We ran MACE-MPA-0 (machine-learned potential) on Co2Pt2NiAl5 (Amm2) and found that its volume is 13.0 Å³ per atom.
We ran MACE-MPA-0 (machine-learned potential) on YLu2NbO7 (Cmcm) and found that its volume is 13.0 Å³ per atom.